Computed values

- clean AlN(10-10) slab, surface N atom (bonded to 3 Al, and to B of the adsorbate; 0.1 Å above the adsorbate-free surface's top heavy atom) beside reacted BF3 (split into BF2 (on Al and N) and F (on Al)), surface coverage 1.08 nm⁻²: r²SCAN+rVV10 (remark: other products may be lower) N-Al bond length (min) 1.96 Å, length of the longest nitrogen–aluminum bond 1.97 Å, distance from surface N to the bonded B atom of the adsorbate 1.40 Å